Simulation summary

compound  space group  system  functional  remark  result
bare Mo(110) surface  -  band of the C-H stretch of CH bonded to two C and Mo (one mode per cell) at the reacting site before the step C5H5* → C5H4* + H* (earlier: Cp is adsorbed alone), 1.1 nm² cell  PBEsol  such values missed their lab check in r2SCAN+rVV10  vibrational frequency in the harmonic approximation 3129 cm-1
bare Rh(111) surface  -  band of the symmetric Rh-Ti stretch of Ti bonded to two Cl and four Rh (mixed with the symmetric Ti-Cl stretch of Cl bonded to Rh and Ti; one mode per cell) at the reacting site after the step TiCl3* → TiCl2* + Cl* (earlier: TiCl4 dissociates at its bond to Cl), 1.0 nm² cell  r2SCAN+rVV10  not checked against measurements; the product may have lower forms  surface-normal component of the infrared intensity per cell 13 km/mol
amorphous InGaZnO4 surface carrying 6.9 × 10¹⁴ OH/cm²  -  band of the O-H stretch of weakly hydrogen-bonded OH bonded to Ga (one mode per cell) at the reacting site before the step O-H* + MoO2Cl2 → O-MoO2Cl* + HCl, 1.2 nm² cell  PBEsol  such values missed their lab check in r2SCAN+rVV10; one small patch, and a learned potential made the glass  vibrational frequency in the harmonic approximation 3478 cm-1
monoclinic ZrO2  P21/c  F on O's site next to Y on Zr's site, in its lowest form at each charge  DD-r2SCAN  not checked against measurements  relaxation volume ΔV_rel of the -1 charge state, Fermi energy at the valence band edge 10.1 Å3; V_rel (q = -1, EF = CBM) 9.8 Å3
non-crystalline HfO2 bearing 6.7 surface OH groups per nm²  -  reaction O-H* + AlMe2Cl → O-AlMeCl* + CH4 (first ligand exchange), 1.19 nm² cell  HSE06-D3(BJ)//r2SCAN+rVV10  r2SCAN+rVV10 missed its lab check on barriers; one patch of a glass that a learned potential made; other bonds change too  E(TS) − E(adsorbed reactants) 0.73 eV; relative energy of the TS (separated reactants = 0) -1.47 eV; reverse energy barrier from the product state before desorption 2.14 eV
RuCl2(CO)3* dissociation into RuCl2(CO)2* and CO* on Ru(0001) with 3.9 preadsorbed CH3 per nm²  -  1.02 nm² cell  harmonic transition-state theory on rev-vdW-DF2  this method missed its lab check on clean surfaces' barriers; it may split as it lands; may be too fast, as any rise to the separated fragments isn't counted  log10 kf(200 °C) in s⁻¹ 9.7; log10 kf(300 °C) in s⁻¹ 10.1; log10 kf(400 °C) in s⁻¹ 10.5
4H-silicon carbide  -  Ga atom occupying a Si lattice site adjacent to a vanadium atom occupying a Si lattice site, 4H polytype, charge -1, spin 1/2, on the hexagonal site of Si and the quasi-cubic site of Si, about Cs symmetry, nucleus: Ga with 4 C at 1.99 to 2.02 Å, part of the defect, 3.08 Å from the atom with the most spin  r2SCAN on HSE06 geometries  -  nuclear quadrupole coupling constant (NQCC) of gallium-69 12.5 MHz; Voronoi spin population of the atom -0.003 electrons
amorphous indium-zinc oxide (2:1 In:Zn)  -  In atom (bonded to 5 O at 2.05 to 2.19 Å), defect-free, quenched sample 7  r2SCAN  such values missed their lab check, which had only other elements; a learned potential made the glass; the sign means little, as η is near 1  ¹¹⁵In quadrupolar coupling constant C_Q 196 MHz; electric-field-gradient (EFG) asymmetry η 0.96
amorphous indium-zinc oxide (5:1 In:Zn)  -  O atom (neighbours In at 2.08 Å (which has 6 O), In at 2.10 Å (5 O), In at 2.14 Å (6 O); 2.75 Å from the defect) at interstitial H (charge -1; as H on metal; nearest metals In at 1.9 Å, In at 2.0 Å, Zn at 2.7 Å, In at 3.2 Å and In at 3.4 Å)  r2SCAN ΔSCF  not checked against measurements; a learned potential made the glass; usually not the lowest form at this charge; without the cell's charged background, about 0.2 eV higher per unit of positive charge  O 1s core-level binding energy shift relative to the O average in the defect-free film -0.47 eV
Ga2O3 (amorphous)  -  O atom (neighbours Ga at 1.86 Å (which has 4 O), Ga at 1.88 Å (3 O), Ga at 1.95 Å (5 O); 2.89 Å from the defect) at an O vacancy holding one H (charge 0; as H on metal; the missing O was bonded to 3 Ga; nearest metals Ga at 1.7 Å, Ga at 2.5 Å, Ga at 2.7 Å, Ga at 3.2 Å and Ga at 3.7 Å)  HSE06 on r2SCAN geometries  not checked against measurements; a learned potential made the glass; this form is never the stable one in HSE06  Fermi contact coupling A_iso of ¹⁷O -80.2 MHz; smallest-magnitude principal component of the oxygen-17 hyperfine interaction -70.5 MHz; ¹⁷O HFC tensor principal value of intermediate magnitude -70.8 MHz; oxygen-17 principal hyperfine parameter A of largest magnitude -99.4 MHz
otherwise clean Ge(001)-2×1  -  reaction NH* → N* + H* (decomposition of an adsorbed fragment; the group's H moves to a surface Ge atom that is two bonds from its site) bridging the two atoms of one dimer (Ge and Ge), 2.56 nm² cell  r2SCAN+rVV10  other bonds change too; the surface rearranged as it relaxed  ΔZPE of the activation barrier, relative to the path's initial state -0.17 eV
α-alumina  -  interstitial Fe, charge +3, 1 unpaired electron  PBEsol  -  Fe–O interatomic distance (4 closest O neighbours) 1.89 angstrom; 5th to 6th shortest Fe–O interatomic distance 1.91 angstrom; Fe–Al interatomic distance (2 closest Al neighbours) 2.26 angstrom
cubic scandium oxide  -  F–vacancy defect pair (F_O–V_O), charge +1  r2SCAN  such values missed their lab check, which had only other elements  initial-state Sc 2p core-level binding energy shift relative to the pristine crystal for an atom 3.8 Å from the defect center -0.02 eV
alpha-cristobalite SiO2 (101) surface carrying 4.9 × 10¹⁴ single silanols/cm²  -  band of the O-H stretch of weakly hydrogen-bonded OH bonded to Si (the higher in wavenumber of 2 such; 3 modes per cell) at the reacting site before the step O-H* + SiPh(OMe)3 → O-SiPh(OMe)2* + MeOH, 1.6 nm² cell  r2SCAN+rVV10  not checked against measurements  surface-normal component of the infrared intensity per cell 13 km/mol
an O vacancy near the interface of Al2SiO5 on GaN(0001)  -  3.0 Å into the amorphous Al2SiO5 from interface 1, the Ga face, (0001), of GaN against Al2SiO5, total charge +1, reaction: H in the O vacancy → the vacancy + H on a nearby anion  r2SCAN + transition-state theory with a kT/h prefactor  one path at one site in one model; not checked against measurements  common logarithm of the forward rate coefficient in s⁻¹, with zero-point correction, at 125 °C -11.4; common logarithm of the forward rate coefficient in s⁻¹, with zero-point correction, at 400 °C -1.3
amorphous gallium-zinc oxide (1:5 Ga:Zn)  -  Ga atom (bonded to 4 O; 2.92 Å from the defect) at interstitial H (charge -1; as a hydroxyl; nearest metals Zn at 2.3 Å, Zn at 2.3 Å, Zn at 2.4 Å, Zn at 2.6 Å and Zn at 2.9 Å)  r2SCAN  such values missed their lab check; a learned potential made the glass; it may ionize in a larger cell; metals trap two of the electrons, and in HSE06 such forms are almost never as stable as charge +1; includes a lasting rearrangement of the glass  nuclear quadrupole coupling constant C_Q of ⁷¹Ga 13.5 MHz; electric-field-gradient (EFG) asymmetry η 0.32
As-vacancy defect near the Al2O3–In0.5Ga0.5As(001) (cation-terminated) interface  -  7.9 Å into the In0.5Ga0.5As from interface 1, the upper cation-terminated (001) face of In0.5Ga0.5As against Al2O3, at a site bonded to 2 Ga + 2 In  HSE06  one site in one model; one charge is only metastable; not converged with the cell's size; this method missed its lab check; includes rebonding  ET,vert(0→-1) − EV(In0.5Ga0.5As) 1.10 eV; structural relaxation energy after vertical charging, q = 0 to q = -1 0.43 eV; ET,vert(-1→0) − EV(In0.5Ga0.5As) 0.35 eV; structural relaxation energy after vertical charging, q = -1 to q = 0 0.33 eV; 1D configuration coordinate offset ΔQ, charge states 0/-1 8.2 amu^½ Å
β-Si3N4  P63/m  vacancy of Si next to interstitial H, net spin 0 μB at charge +1 and 1 μB at charge 0, in a metastable form at charge 0  DD-r2SCAN + one-dimensional multiphonon theory with HSE06 coupling  the same atoms are lower as another defect; such values missed their lab check badly, and real capture can be far faster  direct nonradiative multiphonon hole capture cross section at T = 300 K, initial charge state 0 2.6e-16 cm²
HZO  Pc, monoclinic  Ga–Si defect pair (Ga_Hf–Si_Hf), polar orthorhombic phase, Hf and Zr in alternate (001) planes, charge -1, C1 symmetry, local vibrational mode: the 2nd highest of 3, mainly a stretch of O-Si  PBEsol at r2SCAN's lattice  its lab check passed, but had no case like this  vibrational frequency in the harmonic approximation 852 cm-1
silicon  -  Bi–N defect pair (Bi_Si–N_i), charge +1, spin 1/2, about Cs symmetry, nucleus: Si with 1 N at 1.73 Å and 3 Si at 2.30 to 2.56 Å, with the most spin  DD-PBE0 on HSE06 geometries  sensitive to the k-mesh; the isotropic part lacks core polarization  isotropic hyperfine constant a(²⁹Si) -88.2 MHz; anisotropic HF interaction constant b for ²⁹Si (defined by A∥ = a + 2b) -35.6 MHz
monolayer NbOClBr in the NbOI2 structure with alternating Cl and Br bridges and metal–metal dimers across the Cl bridges  -  relaxed from a polar start  PBEsol  not checked against measurements  periodicity along the metal-oxygen chain axis 3.865 angstrom; cell length along the halogen-bridged axis 6.842 angstrom; geometric thickness (between the outermost planes of atomic centers) 3.87 angstrom; metal dimerization Δ = d_long − d_short of the M–M distances across the halogen bridges 0.989 angstrom; 2D in-plane polarisation 132 pC/m; cation effective charge over the full polar displacement 10.2 e
amorphous Ga-Zn oxide (Ga:Zn = 2:1)  -  Zn atom (bonded to 4 O; 3.74 Å from the defect) at an O vacancy (charge 0; the missing O was bonded to 2 Ga and 2 Zn; nearest metals Zn at 1.6 Å, Zn at 1.6 Å, Ga at 1.9 Å, Ga at 2.5 Å and Ga at 3.5 Å)  r2SCAN  such values missed their lab check; a learned potential made the glass  ⁶⁷Zn quadrupole coupling constant (C_Q) 13.5 MHz; electric-field-gradient (EFG) asymmetry η 0.85
wurtzite AlN  P63mc  O on N's site next to Ti on Al's site, charge -1, spin 3/2, about C1 symmetry, nucleus: Al with 4 N at 1.87 to 1.90 Å, 5.3 Å from the atom with the most spin  PBEsol on HSE06 geometries  -  e²qQ/h of ²⁷Al 2.40 MHz; Voronoi spin population of the atom 0.011 electrons
vanadium disilicide  P6222, hexagonal  sulfur trapped by the vanadium vacancy, S next to 6 Si and 1 V, including the vacancy's formation, S taken from H2S with release of H2, removed V referred to the pure element  RPBE on rescaled r2SCAN geometries  not checked against measurements  heat of solution without zero-point correction 4.98 eV; solution energy including r2SCAN zero-point energy 4.91 eV